Calculated properties

Crystal & Space group & System & Method & Remark & Result & experiment \\
\hline
Ti$_{4}$Ru$_{5}$Al & #123 & -1.2% [100] uniaxial strain & DFT (PBEsol) & - & volume 13.8 Å³/atom & - \\
MgLa$_{2}$HfO$_{6}$ & #148 & - & HSE06 hybrid DFT & - & volume 13.0 Å³/atom & - \\
post-perovskite Fe$_{2}$O$_{3}$ & - & +2.4% equibiaxial strain in (010) & r2SCAN meta-GGA & - & longest distance from O to its first shell of neighbours 2.076 Å; strain normal to the (010) plane -1.653 % & - \\
SrTiF$_{6}$ & #166 & - & DFT (PBEsol) & doubtful & hole mass (harmonic mean over directions) 2.826 m_e & - \\
Ta2TiMoSi4 & Pmm2 & -0.5% uniaxial strain along [010] & r²SCAN+SOC & - & volume 15.3 Å³/atom & - \\
Pt$_{2}$CoAl$_{2}$ & #139 & - & HSE06 hybrid DFT & - & volume 14.5 Å³/atom & - \\
TiSnPtS$_{6}$ & #163 & - & B3PW91 & - & calculated band gap 1.82 eV & - \\
BeO & Fm-3m & - & HSE06 hybrid DFT & - & calculated smallest direct gap 10.79 eV & BeO (wurtzite, P63mc): band gap 10.59 eV \\